DFT results

Crystal; Space group; System; Functional; Remark; Isotropic hyperfine coupling constant of ¹⁷⁷Hf [MHz]; Axial part (A∥ − A_iso)/2 of the ¹⁷⁷Hf hyperfine tensor [MHz]
monoclinic HfO2; No. 14; complex of the Li interstitial and Ca substituting for Hf (Li_i–Ca_Hf), charge 0, spin 1/2, about C1 symmetry, nucleus: Hf with 7 O at 2.04 to 2.24 Å, 3.43 Å from the atom with the most spin; r²SCAN on HSE06 geometries; "this charge is never the stable one; the isotropic part lacks core polarization"; -9.95; 0.32